Calculated properties

| Compound | Space group | Case | Functional | Remark | Result |
|---|---|---|---|---|---|
| AlIn4P3Sb2 | Imm2 | pressure: 4 GPa | HSE | - | frequency of the lowest Γ-point optical mode (negative values denote imaginary frequencies) 30.35 cm-1 |
| Mg2P2Sr | P-3m1 | - | r²SCAN | - | a-axis length 4.294 Å; c-axis lattice parameter 7.255 Å; calculated density 2.841 g/cm^3; average nearest-neighbor distance 2.704 Å |
| Al5As4Sb | I-4 | uniaxial [001] strain of +0.8% | GFN1-xTB (tight binding) | - | ΔE vs. the undeformed cell 0.208 meV atom⁻¹; uniaxial stress (tension positive) 0.368 GPa |
| Zr5In | Cmmm | - | GGA-PBEsol | doubtful: the average over energy may be far from the value at the Fermi level itself, and can even change the other way | density of states within about 0.2 eV of the Fermi energy 1.139 states/eV per atom |
| Nb6VAl | Pm-3 | - | PET-MAD-S 1.6 (machine-learned potential) | - | volume per atom 18 Å^3/atom |
| PtSiSrZn2 | I4mm | - | r²SCAN | - | resistivity ρ at 300 K 16 uOhm cm |
| CGaTaZr | P-3m1 | - | MACE-MPA-0 (machine-learned potential) | - | frequency of the lowest Γ-point optical mode (negative values denote imaginary frequencies) 63.15 cm-1 |
| Mg5S3Se2 | Cm | (001) biaxial strain, ε = -2.4% | GGA-PBEsol | - | total (electronic + ionic) dielectric constant 7 |
| zinc blende BeTe | - | uniaxial [001] strain of -1% | PET-MAD-S 1.6 (machine-learned potential) | - | ΔE vs. the undeformed cell 0.266 meV atom⁻¹; uniaxial stress (tension positive) -0.526 GPa |
| AlGeTe3 | P-31m | - | DFT-LDA | - | me* 0.36 m_0 |
| Cd4SeTe3 | Cmmm | - | GAM | - | density of states within about 0.2 eV of the Fermi energy 0.519 states/eV per atom |
| CaINSr | P63mc | - | PET-OMAD-S (machine-learned potential) | - | elastic constant C44 25.65 GPa; Poisson's ratio (Hill) 0.245; polycrystalline P-wave velocity 4.377 km s⁻¹; transverse wave speed cT in a polycrystalline solid 2.545 km s⁻¹; Debye temperature from elastic wave velocities 291.6 K |